Simulation summary

DD-RSH-CAM gives Ru on In's site in InAl3P4 [P-43m] (an ordered alloy) (remark: less sure for a partly filled d or f shell) a (0/+1) level relative to the valence band maximum of 1.12 eV, a donor ionization energy (0/+1) of 1.43 eV, an acceptor ionization energy (-1/0) of 1.73 eV, a (-1/0) level's depth below the conduction band minimum of 0.82 eV, a (-2/-1) level relative to the valence band maximum of 2.18 eV and a (-2/-1) level's depth below the conduction band minimum of 0.37 eV. r²SCAN predicts that F on O's site next to Sn on Zn's site in wurtzite ZnO [P63mc] (in its lowest form at each charge) (remark: the pair may not be bound; its two charges lie on unlike sites or axes; not checked against measurements) has a (+1/+3) level relative to the valence band maximum of 0.51 eV, a pressure coefficient of the (+3/+1) transition level relative to the valence band maximum of -37 meV/GPa and a d[EC − ε(+3/+1)]/dP of 47 meV/GPa. HISS predicts that nickel on the titanium site in anatase O2Ti (total magnetic moment 1 μB for q = -1 and 2 μB for q = -2) (remark: this method missed its lab check) has a (-2/-1) level relative to the valence band maximum of 1.84 eV and a (-2/-1) level's depth below the conduction band minimum of 2.62 eV. DD-r²SCAN predicts that interstitial W in alpha-Al2O3 [R-3c] (net spin 0 μB at charge +6 and 1 μB at charge +5, in a metastable form at charge +5) (remark: the same atoms are lower as another defect; one charge is never the lowest (negative U); an unsure charge correction) has a (+5/+6) level relative to the valence band maximum of 1.03 eV and a (+5/+6) level's depth below the conduction band minimum of 9.12 eV. DD-r²SCAN predicts that the complex formed by an oxygen monovacancy and silicon on the hafnium site in ordered Hf0.5Zr0.5O2 [Pc, no. 7] (2Hf+1Zr-coordinated O site (mean 2.11 Å), net spin polarization 1 μB in the +1 charge state and 0 μB in the 0 charge state, +1 state taken in its metastable configuration) (remark: it has rearranged away from the named sites; one charge is never the lowest (negative U)) has a (0/+1) level relative to the valence band maximum of 3.20 eV and a donor ionization energy (0/+1) of 3.13 eV. HSE06 predicts that the complex formed by sulfur at a substitutional site and bismuth at a substitutional site in Ge (most stable configuration of each charge state) has a (-1/+1) level relative to the valence band maximum of 0.68 eV, a pressure coefficient of the (+1/-1) transition level relative to the valence band maximum of 0 meV/GPa and a d[EC − ε(+1/-1)]/dP of 50 meV/GPa. DD-RSH-CAM predicts that Rh on La's site in rhombohedral LaAlO3 [R-3c] (remark: less sure for a partly filled d or f shell; r2SCAN misplaces the host's 4f levels; the host's gap may be too wide) has a (+2/+3) level relative to the valence band maximum of 1.06 eV, a (+2/+3) level's depth below the conduction band minimum of 5.36 eV, a (0/+2) level relative to the valence band maximum of 1.38 eV, a (0/+2) level's depth below the conduction band minimum of 5.04 eV, an acceptor ionization energy (-1/0) of 3.16 eV and a (-1/0) level's depth below the conduction band minimum of 3.26 eV. HSE06 gives barium on the tungsten site in monoclinic O3W [P21/c, no. 14] (remark: the host's gap is unsure) a (-2/0) level relative to the valence band maximum of 1.80 eV, a (-2/0) level's depth below the conduction band minimum of 1.37 eV, a (-4/-2) level relative to the valence band maximum of 2.29 eV and a (-4/-2) level's depth below the conduction band minimum of 0.87 eV. r²SCAN+rVV10 with HSE06 band edges gives nitrogen on the antimony site in tetragonal ordered Ga0.5Al0.5Sb [P-4m2, no. 115] (chemically ordered alloy) (remark: spin-orbit coupling matters here, and is left out; a charge may not be stable) an acceptor ionization energy (-1/0) of 1.04 eV, a (-1/0) level's depth below the conduction band minimum of 0.05 eV, a (-2/-1) level relative to the valence band maximum of 1.08 eV and a (-2/-1) level's depth below the conduction band minimum of 0.01 eV. r²SCAN with HSE06 band edges gives lithium on the silicon site in sinoite (N2OSi2) (remark: a charge may not be stable; the host's gap may be too narrow; the carriers probably lie mostly on the host's atoms) a (0/+1) level relative to the valence band maximum of 1.51 eV. HSE06 on r²SCAN geometries predicts that an interstitial Au in fluorinated silica glass (SiOF) containing 7% F (averaged over the lowest-energy site in each cell) (remark: not checked against measurements; the glass is a bond-switching model) has a (0/+1) level relative to the valence band maximum of 4.07 eV and an acceptor ionization energy (-1/0) of 5.23 eV. DD-RSH-CAM predicts that La on Si's site in Si2CN4 [Aea2] (remark: the carriers may be the host's own; less sure for a partly filled d or f shell; this method missed its lab check) has an acceptor ionization energy (-1/0) of 2.12 eV and a (-1/0) level's depth below the conduction band minimum of 5.33 eV. r²SCAN+rVV10 with spin–orbit coupling gives Cu adsorbed on free-standing monolayer 1T-SnS2 (remark: the adatom has sunk in, nearly as a split interstitial; such values missed their lab check) a (0/+1) level relative to the valence band maximum of 1.22 eV, a donor ionization energy (0/+1) of 0.74 eV and an absolute (+1/0) transition level (vacuum level = 0) of -5.89 eV. DD-RSH-CAM predicts that silicon on the selenium site in orthorhombic GeSe has a (0/+2) level relative to the valence band maximum of 0.31 eV and a (0/+2) level's depth below the conduction band minimum of 1.00 eV. DD-RSH-CAM gives Ir on B's site in BN [F-43m] (remark: spin-orbit coupling matters here, and is left out; less sure for a partly filled d or f shell) a (+1/+2) level relative to the valence band maximum of 2.00 eV, a (+1/+2) level's depth below the conduction band minimum of 4.54 eV, a (0/+1) level relative to the valence band maximum of 3.19 eV, a donor ionization energy (0/+1) of 3.35 eV, an acceptor ionization energy (-1/0) of 4.12 eV and a (-1/0) level's depth below the conduction band minimum of 2.42 eV. Experiment gives ZnS (phase not stated) a defect level above the valence band of 550 meV (for P, acceptor). HISS gives P on S's site in zinc-blende ZnS [F-43m] (net spin 1 μB at charge 0 and 0 μB at charge -1) (remark: this method missed its lab check) an acceptor ionization energy (-1/0) of 1.10 eV and a (-1/0) level's depth below the conduction band minimum of 2.82 eV. DD-RSH-CAM predicts that rhodium on the aluminum site in tetragonal ordered In0.5Al0.5P [P-4m2, no. 115] (remark: less sure for a partly filled d or f shell; a lower state may be missing) has a (0/+1) level relative to the valence band maximum of 0.48 eV, a donor ionization energy (0/+1) of 1.90 eV, an acceptor ionization energy (-1/0) of 1.00 eV and a (-1/0) level's depth below the conduction band minimum of 1.37 eV. DD-RSH-CAM gives a gold interstitial in monoclinic As2Se3 [P21/c, no. 14] (remark: a lower state may be missing; spin-orbit coupling matters here, and is left out; less sure for a partly filled d or f shell; a charge may not be stable; this method missed its lab check) a (+2/+3) level relative to the valence band maximum of 0.01 eV, a (+2/+3) level's depth below the conduction band minimum of 2.15 eV, a (+1/+2) level relative to the valence band maximum of 0.02 eV and a (+1/+2) level's depth below the conduction band minimum of 2.13 eV. HISS gives the complex formed by a copper interstitial and boron on the silicon site in α-quartz O2Si [P3221, no. 154] (total magnetic moment 1 μB for q = -1 and 0 μB for q = -2, metastable configuration at q = -2) (remark: one charge is never the lowest (negative U); this method missed its lab check) a (-2/-1) level relative to the valence band maximum of 7.36 eV and a (-2/-1) level's depth below the conduction band minimum of 1.61 eV. DD-r²SCAN predicts that the complex formed by silicon on the arsenic site and gallium on the arsenic site in AsGa (most stable configuration of each charge state) (remark: the spin is unsure) has an acceptor ionization energy (-1/0) of 0.34 eV, a pressure coefficient of the (0/-1) transition level relative to the valence band maximum of 1 meV/GPa and a d[EC − ε(0/-1)]/dP of 113 meV/GPa. DD-RSH-CAM gives copper on the cerium site in ceria (CeO2) [Fm-3m, no. 225] (remark: less sure for a partly filled d or f shell; r2SCAN misplaces the host's 4f levels; a lower state may be missing; this method missed its lab check) a (-2/+1) level relative to the valence band maximum of 2.06 eV, a (-2/+1) level's depth below the conduction band minimum of 3.08 eV, a (-3/-2) level relative to the valence band maximum of 4.77 eV and a (-3/-2) level's depth below the conduction band minimum of 0.37 eV. DD-r²SCAN predicts that the complex formed by yttrium on the hafnium site and tantalum on the hafnium site in monoclinic HfO2 [P21/c, no. 14] (most stable configuration of each charge state) (remark: its two charges lie on unlike sites or axes; not checked against measurements) has an acceptor ionization energy (-1/0) of 5.22 eV, a pressure coefficient of the (0/-1) transition level relative to the valence band maximum of 20 meV/GPa and a d[EC − ε(0/-1)]/dP of -12 meV/GPa. r²SCAN gives an Rh atom inserted into amorphous La2O3 (averaged over the lowest-energy site in each cell) (remark: not checked against measurements; a learned potential made the glass) a (+2/+3) level relative to the valence band maximum of 0.78 eV, a (+1/+2) level relative to the valence band maximum of 1.30 eV and a (-1/+1) level relative to the valence band maximum of 2.36 eV. HSE06 gives a silicon interstitial in cubic ordered Ga0.875Al0.125As [F-43m, no. 216] (chemically ordered alloy) (remark: a charge may not be stable; a lower state may be missing; the guest may have taken a host atom's site; spin-orbit coupling matters here, and is left out; this method missed its lab check) a (+2/+4) level relative to the valence band maximum of 0.03 eV and a (+2/+4) level's depth below the conduction band minimum of 1.46 eV.